AuHf7O16 (P1, no. 1) by DFT-r2SCAN → formation energy -3.3 eV/atom
KAlTi2N4 (R-3m, no. 166) by r2SCAN+rVV10 → formation energy -1.5 eV/atom
Ta2Ga3As (Amm2, no. 38) by DFT-r2SCAN → formation energy -0.3 eV/atom
CsCu2PaS4 (C2/m, no. 12) by DFT-HSE06 → formation energy -1.3 eV/atom
Na (Fm-3m, no. 225) by r2SCAN+rVV10 → formation energy 0.0 eV/atom
Fe10Si3Te3 (P21/m, no. 11) by DFT-r2SCAN → formation energy 0.0 eV/atom
Na2AgAuO2 (Fmmm, no. 69) by HSEsol → formation energy -0.8 eV/atom
LiCa7Mn8Te8O48 (P312, no. 149) by r2SCAN+U → formation energy -2.0 eV/atom
trirutile Ta2VO6 by r2SCANh → formation energy -3.0 eV/atom
Ga4SnSb2Te (I-42m, no. 121) by HSEsol → formation energy -0.2 eV/atom
NaTi2TaN4 (R3m) by DFT-r2SCAN → formation energy -1.5 eV/atom
CsPd5AlS2 (P4/mmm, no. 123) by DFT-r2SCAN → formation energy -0.7 eV/atom
YZr3N4 (P63/mmc, no. 194) by DFT-r2SCAN → formation energy -1.9 eV/atom
BeSiN2 (Pca21, no. 29) by DFT-r2SCAN → formation energy -1.4 eV/atom
CuMg8Ni15O24 (Cm, no. 8) by r2SCAN+U → formation energy -1.8 eV/atom
ScNiB3 (P3m1, no. 156) by DFT-r2SCAN → formation energy -0.6 eV/atom
HfZr2N4 (Cmcm) by DFT-HSE06 → formation energy -1.6 eV/atom
Zr4Ti5N10 (P-1) by DFT-r2SCAN → formation energy -1.9 eV/atom
Ta20Ir3Ga7 (Pm, no. 6) by DFT-r2SCAN → formation energy -0.4 eV/atom
La3Lu2Al3O12 (Ia-3d, no. 230) by DFT-r2SCAN → formation energy -3.6 eV/atom
KBa3CuTe4 (R3m, no. 160) by DFT-r2SCAN → formation energy -1.6 eV/atom
Sr5Pt4Sb4Cl2 (R-3m, no. 166) by r2SCAN+rVV10 → formation energy -1.4 eV/atom
K2PtP2 (Cmcm, no. 63) by r2SCAN+rVV10 → formation energy -0.4 eV/atom
Ca7FeHf6N14 (P-1, no. 2) by DFT-r2SCAN → formation energy -1.6 eV/atom
Cu4WO5 (P4/nmm, no. 129) by r2SCAN+U+rVV10 → formation energy -1.1 eV/atom
ordered Ba0.5Sr1.5InO3Cl (P-421m, no. 113) by r2SCAN+rVV10 → formation energy -2.7 eV/atom
BeW2N4 (R-3m, no. 166) by r2SCAN+rVV10 → formation energy -0.3 eV/atom
Ba3Hf5O13 (I-4m2, no. 119) by DFT-r2SCAN → formation energy -3.6 eV/atom
half-Heusler FeZrTe by r2SCAN+rVV10 → formation energy -0.5 eV/atom
VS2 (P63/mmc) by r2SCAN+rVV10 → formation energy -1.0 eV/atom
Cu3Ge (P63/mmc) by DFT-r2SCAN → formation energy 0.1 eV/atom
Ti11Ta7Sn9C12 (P31m, no. 157) by DFT-r2SCAN → formation energy -0.7 eV/atom